Simulation summary

Formula; Symmetry; Functional; Largest atomic moment [μB]; Magnetisation [T]; Lead of parallel spins over the best other order [meV per magnetic atom]
MoCrF₇; C2; HSE06+D3; 2.43; 0.00; -11